Calculated properties

PET-OMAD-S+D3(BJ) (machine-learned potential) gives Cs$_3$RbBr$_4$ (Cmmm) (+2% axial strain in the [001] direction) a volume of 42.4 Å³/atom.
PET-MAD-S 1.6 (machine-learned potential) predicts that TiMoCu (P4/nmm) has a volume of 14.5 Å³/atom.